Computed values

compound  space group  functional  result
Cs₂LiCl₃  Cmcm  DFT (r2SCAN)  density 3.31 g/cm³; energy above competing phases 10 meV/atom; cohesive energy 3.33 eV/atom
Ti₃Nb₁₃  Amm2  DFT (r2SCAN)  density 7.85 g/cm³; energy above competing phases 23 meV/atom; cohesive energy 6.08 eV/atom; states at Fermi level 1.50 per eV per atom
Rb₁₆K₇BaRh₈Cl₄₈  Cm  HSEsol  density 2.76 g/cm³; energy above competing phases 22 meV/atom
zircon-type terbium vanadate  -  DFT (r2SCAN)  density 5.64 g/cm³; energy above competing phases -210 meV/atom
TaGa  P4/mmm  DFT (r2SCAN)  density 12.79 g/cm³; energy above competing phases 167 meV/atom; cohesive energy 5.52 eV/atom; states at Fermi level 0.40 per eV per atom
Mn₁₆Si₁₅O₄₄(PO₄)  P1  r2SCAN+U  density 3.77 g/cm³; energy above competing phases 39 meV/atom; states at Fermi level 0.03 per eV per atom
V₂Mo₂O₁₁  R-3m  r2SCAN+U  density 3.70 g/cm³; energy above competing phases 108 meV/atom
La2Ni3Zn  R-3m  revTPSS  density 8.57 g/cm³; states at Fermi level 0.89 per eV per atom